r2SCAN on HSE06 geometries gives the gallium-oxygen pair (Ga_Si–O_C) in 4H-carborundum (4H polytype, charge 0, spin 1/2, on the hexagonal site of Si and the quasi-cubic site of C, about C1 symmetry, nucleus: Si with 3 C at 1.85 Å, with the most spin) (remark: the isotropic part lacks core polarization) a ²⁹Si Fermi contact term of -283 MHz and a ²⁹Si anisotropic HFCC A_aniso (A∥ = A_iso + 2A_aniso) of -56.7 MHz.
PBEsol on HSE06 geometries gives the gold-chromium pair (Au_Si–Cr_i) in Si (elemental silicon) (charge +1, spin 1, about C3v symmetry, nucleus: Si with 4 Si at 2.36 Å, 6.1 Å from the atom with the most spin, mean of 6 alike) (remark: may be spin-contaminated; the isotropic part lacks core polarization) a ²⁹Si Fermi contact term of 4.67 MHz and a ²⁹Si anisotropic HFCC A_aniso (A∥ = A_iso + 2A_aniso) of 1.04 MHz.